Calculated properties

WMoIrAg (Pmm2) | PET-OMat-S (machine-learned potential) | lowest optical phonon at the zone centre (negative if imaginary) 85.83 cm⁻¹